First-principles data

CuAuAs<sub>2</sub>Te<sub>2</sub> [Cc, #9], temperature: 600, bands: hse06, carriers: electrons, doping: 19
functional: strained cells' stresses (r2SCAN+rVV10)
longitudinal modulus M passed to AMSET: 61 GPa

K3Sb7O9S3 [P63]
functional: strained cells' stresses (r2SCAN)
longitudinal modulus M passed to AMSET: 47 GPa

LiCu2VO4 [I-42m], temperature: 600, bands: hse06, carriers: holes, doping: 19
functional: strained cells' stresses (r2SCAN+U)
longitudinal modulus M passed to AMSET: 134 GPa

Cs4NbInP4 [P21212], temperature: 900, bands: hse06, carriers: holes, doping: 19
functional: strained cells' stresses (r2SCAN)
longitudinal modulus M passed to AMSET: 28 GPa

PdSiSe<sub>3</sub> [C2/m, #12]
functional: strained cells' stresses (r2SCAN+rVV10)
longitudinal modulus M passed to AMSET: 42 GPa

CsKIn<sub>2</sub>Sb<sub>8</sub> [Pmn2<sub>1</sub>, #31]
functional: strained cells' stresses (r2SCAN+rVV10)
longitudinal modulus M passed to AMSET: 43 GPa

Se<sub>2</sub>S [P2/c, #13], temperature: 900, bands: hse06, carriers: electrons, doping: 19
functional: strained cells' stresses (r2SCAN)
longitudinal modulus M passed to AMSET: 20 GPa

Mg<sub>3</sub>BiSb<sub>5</sub> [I2<sub>1</sub>2<sub>1</sub>2<sub>1</sub>, #24], temperature: 900, carriers: electrons, doping: 19
functional: strained cells' stresses (r2SCAN+rVV10)
longitudinal modulus M passed to AMSET: 50 GPa

AgCuMgGeTe<sub>4</sub> [I-4, #82], temperature: 900, bands: hse06, carriers: holes, doping: 19
functional: strained cells' stresses (r2SCAN)
longitudinal modulus M passed to AMSET: 69 GPa

CuTaWSe4 [Pmn21], temperature: 600, bands: hse06, carriers: holes, doping: 19
functional: strained cells' stresses (r2SCAN)
longitudinal modulus M passed to AMSET: 143 GPa

LaCuZnP2 [P3m1], temperature: 900, bands: hse06, carriers: electrons, doping: 19
functional: strained cells' stresses (r2SCAN)
longitudinal modulus M passed to AMSET: 144 GPa

rock-salt SrTe
functional: strained cells' stresses (r2SCAN+rVV10)
longitudinal modulus M passed to AMSET: 68 GPa

PbAl<sub>2</sub>Te<sub>4</sub> [Pccn, #56], temperature: 600, bands: hse06, carriers: holes, doping: 19
functional: strained cells' stresses (r2SCAN)
longitudinal modulus M passed to AMSET: 28 GPa

Al2BiAs [I-42d]
functional: strained cells' stresses (r2SCAN+rVV10)
longitudinal modulus M passed to AMSET: 106 GPa

K<sub>2</sub>InGaSn<sub>4</sub> [Cc, #9], temperature: 600, bands: hse06, carriers: holes, doping: 19
functional: strained cells' stresses (r2SCAN)
longitudinal modulus M passed to AMSET: 72 GPa

Zn<sub>11</sub>SiSb<sub>10</sub> [P1, #1], temperature: 600, bands: hse06, carriers: holes, doping: 19
functional: strained cells' stresses (r2SCAN)
longitudinal modulus M passed to AMSET: 105 GPa

MgHgSn<sub>2</sub>P<sub>4</sub> [I-4, #82]
functional: strained cells' stresses (r2SCAN+rVV10)
longitudinal modulus M passed to AMSET: 107 GPa

La<sub>3</sub>Au<sub>3</sub>Sb<sub>4</sub> [I-43d, #220], temperature: 300, bands: hse06, carriers: electrons, doping: 19
functional: strained cells' stresses (r2SCAN)
longitudinal modulus M passed to AMSET: 133 GPa

Tl2PbS2 [R-3m], temperature: 900, bands: hse06, carriers: holes, doping: 19
functional: strained cells' stresses (r2SCAN+rVV10)
longitudinal modulus M passed to AMSET: 52 GPa

SnS [P2<sub>1</sub>3, #198], temperature: 300, bands: hse06, carriers: holes, doping: 19
functional: strained cells' stresses (r2SCAN+rVV10)
longitudinal modulus M passed to AMSET: 38 GPa

Sr<sub>3</sub>Hg<sub>3</sub>Sb<sub>4</sub> [I-43d, #220], temperature: 300, bands: hse06, carriers: electrons, doping: 19
functional: strained cells' stresses (r2SCAN)
longitudinal modulus M passed to AMSET: 73 GPa

La3Ag3Bi4 [I-43d], temperature: 900, bands: hse06, carriers: holes, doping: 19
functional: strained cells' stresses (r2SCAN)
longitudinal modulus M passed to AMSET: 106 GPa

ZnAs<sub>2</sub> [P2<sub>1</sub>/c, #14], temperature: 900, bands: hse06, carriers: electrons, doping: 19
functional: strained cells' stresses (r2SCAN)
longitudinal modulus M passed to AMSET: 107 GPa

GaGe2SbTe6 [P1]
functional: strained cells' stresses (r2SCAN+rVV10)
longitudinal modulus M passed to AMSET: 44 GPa

Ni<sub>2</sub>In<sub>2</sub>O<sub>7</sub> [Fd-3m, #227], temperature: 900, bands: hse06, carriers: electrons, doping: 19
functional: strained cells' stresses (r2SCAN+U)
longitudinal modulus M passed to AMSET: 390 GPa

MgSb<sub>2</sub> [I4<sub>1</sub>22, #98], temperature: 300, bands: hse06, carriers: electrons, doping: 19
functional: strained cells' stresses (r2SCAN+rVV10)
longitudinal modulus M passed to AMSET: 53 GPa

Ag3Ge2Si3P6 [I-43m], temperature: 900, bands: hse06, carriers: electrons, doping: 19
functional: strained cells' stresses (r2SCAN+rVV10)
longitudinal modulus M passed to AMSET: 144 GPa

wurtzite GaAs [P6<sub>3</sub>mc, #186], temperature: 300, bands: hse06, carriers: electrons, doping: 18
functional: strained cells' stresses (r2SCAN)
longitudinal modulus M passed to AMSET: 134 GPa

Bi<sub>2</sub>Nb<sub>3</sub>Te<sub>5</sub> [I-43m, #217], temperature: 600, bands: hse06, carriers: electrons, doping: 19
functional: strained cells' stresses (r2SCAN+rVV10)
longitudinal modulus M passed to AMSET: 184 GPa

NaSrHgBi [P4/nmm, #129]
functional: strained cells' stresses (r2SCAN+rVV10)
longitudinal modulus M passed to AMSET: 57 GPa

Lu2Al3C3N [P63/mmc], temperature: 900, bands: hse06, carriers: electrons, doping: 19
functional: strained cells' stresses (r2SCAN)
longitudinal modulus M passed to AMSET: 379 GPa

Be<sub>3</sub>P<sub>2</sub> [I-42d, #122], temperature: 300, bands: hse06, carriers: electrons, doping: 19
functional: strained cells' stresses (r2SCAN+rVV10)
longitudinal modulus M passed to AMSET: 199 GPa